1. monoclinic O2Zr (space group P21/c), nearest-neighbor C_O–Va_O pair, charge -1, spin 1/2, on the O site with 4 Zr at a mean 2.21 Å and the O site with 3 Zr at a mean 2.09 Å, about C1 symmetry, nucleus: Zr with 6 O at 2.10 to 2.30 Å and 1 C at 2.19 Å, 6.19 Å from the atom with the most spin: HSE06 hybrid DFT (remark: hardly checked against measurements for such a metal; the orbital term is left out, and may be large; the isotropic part lacks core polarization) axial hyperfine parameter b of ⁹¹Zr (defined by A∥ = a + 2b) -1.38 MHz
2. HfZrO4 (space group Pc), Al on Zr's site, polar orthorhombic phase, Hf and Zr in alternate (001) planes, charge 0, spin 1/2, about C1 symmetry, nucleus: Zr with 7 O at 2.03 to 2.31 Å, 4.79 Å from the atom with the most spin: DD-PBE0 on HSE06 geometries (remark: a lower, rearranged state exists; the isotropic part lacks core polarization) axial hyperfine parameter b of ⁹¹Zr (defined by A∥ = a + 2b) -0.68 MHz
3. α-quartz O2Si, nearest-neighbor Zr_Si–H_i pair, charge 0, spin 1/2, about C1 symmetry, nucleus: Zr with 4 O at 1.93 to 2.19 Å, part of the defect and with the most spin: DD-PBE0 on HSE06 geometries (remark: hardly checked against measurements for such a metal; this charge is never the stable one; the orbital term is left out, and may be large; the isotropic part lacks core polarization) axial hyperfine parameter b of ⁹¹Zr (defined by A∥ = a + 2b) -11.6 MHz
4. zircon (O4SiZr), Va_Si defect, charge -3, spin 1/2, about Cs symmetry, nucleus: Zr with 8 O at 1.98 to 2.41 Å, 2.15 Å from the atom with the most spin: HSE06 hybrid DFT (remark: this charge is never the stable one; the isotropic part lacks core polarization) axial hyperfine parameter b of ⁹¹Zr (defined by A∥ = a + 2b) -1.94 MHz